Simulation summary

| Formula | Space group | Case | Theory | Remark | Result |
|---|---|---|---|---|---|
| Ag monomer at a close-packed step on V(110) | - | - | transition-state theory on r2SCAN+rVV10 with PBEsol's prefactor | this method missed its lab check on barriers; only a scale, as the barrier is under 3 kT | rate per path of hopping along the step's foot (250 °C) 9.3e+10 s⁻¹; rate per path of hopping along the step's foot (400 °C) 1.7e+11 s⁻¹ |
| C | Fd-3m | substitutional vanadium, net spin moment: 1 μB for charge 0, 2 μB for charge -1 | DFT (r2SCAN) | such energies were too low in their lab check | vertical emission energy if radiative (electron capture at charge 0) 1.80 eV; vertical photoionization energy (electron release from charge -1) 1.89 eV; vertical emission energy if radiative (hole capture at charge -1) 2.47 eV; vertical photoionization energy (hole release from charge 0) 2.56 eV |
| vitreous HfSiO4 | - | reaction Hf-O + H2S → Hf-SH + H-O of one molecule with one Hf-O bond, local geometry of one bond selected for a low transition state: length 2.09 Å, Hf–O–Hf angles involving it 97° and 151°, 6 O nearest neighbours at the attacked Hf, 3 Hf at the leaving O | rev-vdW-DF2 on r2SCAN+rVV10 geometries | the same calculation in r2SCAN+rVV10 missed its lab check on reaction energies; a learned potential made the glass; other bonds change too; the search is unsure in glasses with a metal; the attacked bond doesn't fully break | reaction energy (from the free gas and the empty glass, negative if favourable) -0.15 eV |
| gas-phase reaction Si(CH3)3(NHSi(CH3)3) + Si(NH2)(OSiH3)3 → Si(CH3)3(NH2) + Si(CH3)3(NHSi(OSiH3)3) | - | second reactant: a molecular model of an amino group on oxide; surface modeled: silicon oxynitride | PBE0-D3(BJ)//ωB97X-D3(BJ) | not checked against measurements | activation enthalpy at 298 K (from separated reactants, singlet path) 82.0 kJ/mol |
| V2AlC | P6_3/mmc | substitutional Ta on the vanadium site | RPBE on r2SCAN geometries | not checked against measurements | solution energy (against bulk Ta and bulk V) 0.21 eV |
| additional Ar atom in a-Ru50Ta50 | - | avg. across cells | r2SCAN on a learned potential's geometries | the chain of hops may not join up in DFT; a learned potential made the glass | mean hop length along the easiest endless path 1.8 Å |
| wurtzite GaN | - | N on the Ga site, charge +3, Cs symmetry, local vibrational mode: the 2nd highest of 6 | HSE06 at r2SCAN's lattice | - | harmonic wavenumber 973 cm-1 |
| a-InGaZnO4 (6.9 OH/nm²) | - | band of the Si-H stretch of SiH3 bonded to O (the 2nd highest in wavenumber of 3 such; one mode per cell) at the reacting site before the step O-H* + O-SiH3* → (O)2SiH2* + H2 (earlier: SiH3(NiPr2) binds at O-H and loses NiPr2 as HNiPr2), in-plane cell area of 1.2 nm² | DFT (PBEsol) | not checked against measurements; one small patch, and a learned potential made the glass | infrared intensity (per cell, field normal to the surface) 20 km/mol |
| amorphous InZnO_x (In/Zn = 1/1) | - | Zn atom (bonded to 4 O; 2.43 Å from the defect) at an O vacancy with one H 2.3 Å away (charge -1; as H on metal; the missing O was bonded to 1 In and 3 Zn; the metals nearest to the vacant site are In at 1.5 Å, Zn at 1.7 Å, Zn at 1.9 Å, Zn at 2.4 Å and Zn at 3.4 Å) | LAK on r2SCAN geometries | such values missed their lab check; a learned potential made the glass; it may ionize in a larger cell; metals trap two of the electrons, and in HSE06 such forms are almost never as stable as charge +1 | quadrupole coupling C_Q of ⁶⁷Zn 17.7 MHz |
| a 4-atom Zn cluster on bare MgO(100) | - | lowest heaped or upright form | r2SCAN+rVV10 | - | shortest Zn-Zn distance within the cluster 2.53 Å; shortest distance to a surface O atom 2.06 Å; net Bader charge on the cluster -0.11 e; net Hirshfeld spin moment on the cluster 0.0 μB; adhesion energy against the free cluster frozen in this shape (positive if bound) 1.03 eV |
| polar orthorhombic (Pca21) HfO2 with N on 1.56% of the anion sites and H on 1.56% of the anion sites | - | stress-free conditions, Hf32O62NH computational cell, concerted polarization reversal of the whole cell via the tetragonal state | r2SCAN+rVV10 | this method missed its lab check; real films switch at far lower fields | intrinsic coercive field from the path's steepest slope (forward) 18.8 MV/cm; intrinsic coercive field from the path's steepest slope (backward) 18.1 MV/cm |
| C-type Y2O3 | - | N–vacancy complex (N_O–Va_Y), charge -3, spin 1/2, on the Y site with 6 O at a mean 2.28 Å, about C1 symmetry, nucleus: O with 4 Y at 2.27 to 2.29 Å, 3.15 Å from the atom with the most spin | hybrid DFT (HSE06) | - | principal ¹⁷O hyperfine value (smallest in size) -0.47 MHz; principal ¹⁷O hyperfine value (middle in size) -0.70 MHz; principal ¹⁷O hyperfine value (largest in size) -4.08 MHz; core-polarization part of the isotropic ¹⁷O hyperfine coupling 0.76 MHz |
| held-flat layered hexagonal AlN with O on the anion sublattice (6.25% of sites) and compensating vacancies on the cation sublattice (2.08% of sites) | - | clamped to the wurtzite phase's (0001) plane at +1% biaxial strain, Al47N45O3 cell | HSE06 on r2SCAN+rVV10 geometries | not checked against measurements | energy relative to the wurtzite film 329.1 meV per formula unit |
| Si2ON2 | Cmc21 | Ag on Si's site | hybrid DFT (HSE06) | a charge may not be stable; the carriers may be the host's own; a further charge may be stable | lowest stable charge -5 e |
| hydroxylated monoclinic HfO2 (001) facet with 7.6 μ-OH groups per nm² | - | C atom (in C7H12HfNO; bonded to 3 H and N; one of 2 alike) of the adsorbed product of the step O-Hf(C5H5)(NMe2)2* + H2O → O-Hf(C5H5)(NMe2)(OH)* + HNMe2 (earlier: HfCp(NMe2)3 binds at O-H and loses NMe2 as HNMe2), adsorbed at an areal density of 0.95/nm² | HSE06 ΔSCF on r2SCAN+rVV10 geometries | its lab check passed, but had no case like this; the product may have lower forms | core-level C 1s binding energy (from the vacuum level of the adsorbate-free surface, calibrated to one measured line) 290.44 eV |
| cubic InP | F-43m | substitutional Bi on the In site, net spin moment: 0 μB for charge +2, 1 μB for charge +1 | DFT (r2SCAN) | such barriers missed their lab check, and real ones can be far lower | Marcus capture barrier (electron capture at charge +2) 1.05 eV; classical capture barrier from the configuration-coordinate curves (hole capture at charge +1) 0.03 eV; Marcus capture barrier (hole capture at charge +1) 0.03 eV |
| amorphous In-Ga-Zn-O (In:Ga:Zn = 1:4:1) | - | H atom (neighbours Ga at 1.70 Å (which has 5 O), Ga at 1.77 Å (5 O); nearest O at 2.20 and 2.30 Å) at an O vacancy with one H 3.7 Å away (charge 0; as H on metal; the missing O was bonded to 3 Ga; the metals nearest to the vacant site are Ga at 1.5 Å, Zn at 2.1 Å, Ga at 2.6 Å, Ga at 3.1 Å and In at 4.0 Å) | DFT (r2SCAN) | not checked against measurements; a learned potential made the glass; this form is never the stable one in HSE06 | isotropic ¹H hyperfine coupling 13.5 MHz; principal ¹H hyperfine value (smallest in size) 11.7 MHz; principal ¹H hyperfine value (middle in size) 12.9 MHz; principal ¹H hyperfine value (largest in size) 15.9 MHz |
| ordered Ga0.75Al0.25P | P-43m | substitutional Ni on the Al site, alloy with an ordered atomic arrangement | r2SCAN with HSE06 band edges | this method missed its lab check on levels | zero phonon line (electron capture at charge 0) 1.39 eV; relaxation energy (electron capture at charge 0) 0.19 eV; mean phonon energy (electron capture at charge 0) 29 meV; lower bound on the Huang Rhys factor (electron capture at charge 0) 6.8; classical barrier to nonradiative capture (electron capture at charge 0) 1.82 eV; emission width at 300 K (electron capture at charge 0) 0.25 eV |
| unmodified aluminum (111) | - | ordered monolayer of C6H6O (R-OH → RO* + ½ H2, R = phenyl), 2-molecule cell, 4.84 molecules/nm² | rev-vdW-DF2 | this kind of calculation missed its lab check; such tilts were far too large | mean tilt of the tails from the surface normal 19 degrees |
| a single Cu adatom on bare anatase TiO2(101) | - | - | HSE06//r2SCAN+rVV10 | the same calculation in r2SCAN+rVV10 missed its lab check on barriers; the program warned about an electronic state | hopping diffusion barrier in the easiest direction 1.005 eV |
| the reaction Ru(cymene)(tmm)* → Ru(cyclo[C(CH(CH3)2)CHCHC(CH2)CHCH])(tmm)* + H* on Ru(0001) precovered with 5.0 O per nm² | - | 1.59 nm² cell, cymene: p-cymene, tmm: trimethylenemethane | harmonic transition-state theory on r2SCAN+rVV10//rev-vdW-DF2 | the same calculation in rev-vdW-DF2 missed its lab check on clean surfaces' barriers; may be too fast, as any rise to the separated fragments isn't counted | log10 of the forward rate constant in s⁻¹ (200 °C) 9.8; log10 of the forward rate constant in s⁻¹ (300 °C) 10.4; log10 of the forward rate constant in s⁻¹ (400 °C) 10.9 |
| clean NiAl(110) | - | ordered monolayer of the carboxylic acid C5H10O2 (R-COOH → RCOO* + ½ H2, R = butyl), 2-molecule cell, 3.46 molecules/nm² | rev-vdW-DF2 | this kind of calculation missed its lab check; such changes were mostly too negative | change in work function on coating -1.54 eV |
| one zirconium atom on free-standing monolayer 1H-WS2 with oxygen in place of one sulfur of the upper face | - | - | RPBE on r2SCAN+rVV10 geometries | the same calculation in r2SCAN+rVV10 missed its lab check; a lower state that displaces an atom of the sheet isn't counted | binding energy (at its deepest site, against the free atom, positive if bound) 2.72 eV; energy relative to an adatom on the pristine sheet (at its deepest site) -0.96 eV |
| beta-Ga2O3 | C2/m | substitutional Au on the Ga site, charge -1, spin 1/2, on the Ga site with 6 O at a mean 2.00 Å, about C1 symmetry, nucleus: O with 2 Ga at 1.80 Å and 1 Au at 2.09 Å, 2.09 Å from the atom with the most spin | hybrid DFT (HSE06) | - | net p spin on the atom (in its PAW sphere) 0.063 electrons |
| monoclinic (P21/c) HfO2 with La on 6.25% of the cation sites and Ta on 6.25% of the cation sites | - | clamped to the polar phase's (001) plane at +2% biaxial strain, in its own lowest orientation, one quasi-random Hf28La2Ta2O64 cell | DFT (PBEsol) | not checked against measurements | energy relative to the polar Pca21 film -72.3 meV per formula unit |
| CH2N(ads) → HCN(ads) + H(ads) on Mo3Si(110) (Si termination, Si precoverage 17.7 nm⁻²) | - | in-plane cell area 1.35 nm² | harmonic transition-state theory on RPBE//rev-vdW-DF2 | the surface itself rearranges; the layer rearranges into a higher form than its reference, and a lower one may exist; the search may have missed a lower arrangement of the layer | log10 of the forward rate constant in s⁻¹ (200 °C) -0.1; log10 of the forward rate constant in s⁻¹ (300 °C) 2.3; log10 of the forward rate constant in s⁻¹ (400 °C) 4.0 |
| bare Co(0001) | - | ordered monolayer of the phosphonic acid C10H6F17O3P (R-PO(OH)2 → RPO3* + H2, R = 1H,1H,2H,2H-perfluorodecyl), 3.81 molecules per nm², 2 per cell | optB88-vdW on rev-vdW-DF2 geometries | this kind of calculation missed its lab check; such changes were mostly too negative; noisy by about 0.05 eV | change in work function on coating 0.81 eV |
| charge-compensated Sr-doped tetragonal Hf0.5Zr0.5O2 (P42/nmc) with Sr on 3.12% of cation sites and vacancies on 1.56% of O sites | - | -2% biaxial strain relative to the polar phase's (001) plane, lowest-energy orientation for this phase, one Zr16Hf15SrO63 SQS cell | HSE06 on r2SCAN+rVV10 geometries | not checked against measurements | highest filled level relative to the polar Pca21 film's (aligned at the anions) 0.00 eV; lowest empty level relative to the polar Pca21 film's (aligned at the anions) 0.39 eV |
| AlSb | F-43m | Na on Al's site, charge -2, no free-carrier scattering, 1e20 defects/cm³ | r2SCAN + T-matrix and Boltzmann transport | this method missed its lab check on dopants that give free carriers; the defect's scattering is probably a little low | lattice thermal conductivity at 300 K (with only the defect's force-constant change) 17.0 W/(m K) |
| O3 on bare (unpassivated) zincblende ZnS(110) | - | coverage 0.82 per nm², reacted: split into 3 × O (on S and Zn), 2 O-O bonds opened | RPBE-D3//r2SCAN+rVV10 | the same calculation in r2SCAN+rVV10 missed its lab check; other products may be lower | reactive adsorption energy from the gas (negative if exothermic) -5.64 eV |
| α-cristobalite SiO2(101) with 4.9 single silanols per nm² | - | band of the symmetric C-H stretch of CH2 bonded to two C (one mode per cell) at the reacting site before the step O-Ru(EtCp)* + N2H4 → O-Ru(NHNH2)* + EtCpH (earlier: Ru(EtCp)(dmpd) binds at O-H and loses dmpd as Hdmpd; dmpd = 2,4-dimethylpentadienyl), 1.6 nm² cell | r2SCAN+rVV10 | such values missed their lab check in r2SCAN+rVV10 | harmonic wavenumber 2990 cm-1; anharmonic wavenumber (Morse estimate) 2861 cm-1; harmonic wavenumber with D in place of H 2178 cm-1 |
| NaCl | Fm-3m | under (111)[11-2] shear, all other stress components relaxed | RPBE | past the first instability in r2SCAN | true shear stress (at 31.5% shear strain) 2.89 GPa; true shear stress (at 32.4% shear strain) 2.91 GPa; true shear stress (at 33.2% shear strain) 2.93 GPa; true shear stress (at 34.1% shear strain) 2.94 GPa; true shear stress (at 35% shear strain) 2.94 GPa; true shear stress (at 35.9% shear strain) 2.95 GPa |